Calculated properties

Crystal & Symmetry & System & Theory & Result \\
\hline
CoRu$_3$Sn(100) & Cm & - & r2SCAN & H adsorption energy (r2SCAN) -0.31 eV; N adsorption energy (r2SCAN) -0.74 eV; hydrogen adsorption energy minus nitrogen adsorption energy with the r2SCAN meta-GGA functional 0.423 eV \\
CaLiN & Pnma & - & r²SCAN+rVV10 & modulus of elasticity in shear 44 GPa; Young's modulus 110 GPa \\
perovskite GdO$_3$Sc & - & neutral Vac$_{O}$, O-rich growth conditions & r2SCAN & formation energy E$_f$ 6.93 eV \\
alpha-CaO$_8$P$_2$Zn$_2$ & - & - & HSE06 & calculated energy band gap 5.83 eV \\
orthorhombic GeS & Pnma & Au$_{Ge}$ & the study of a defect (r²SCAN+rVV10, against HSE06's band edges) & defect formation energy (DFE) with E$_F$ at the center of the band gap, under defect-favoring growth conditions 0.85 eV \\
C$_2$GdMo(101) & Pnma & slab: large & RPBE & RPBE-calculated adsorption energy E$_{ads}$ for OH -2.114 eV \\
AgHg2InS4 & Cm & - & r²SCAN+rVV10 & modulus of elasticity in shear 13 GPa; Young's modulus 36 GPa \\
As$_2$O$_8$PbSr$_2$ & R-3m & - & r2SCAN & B$_0$ 92 GPa \\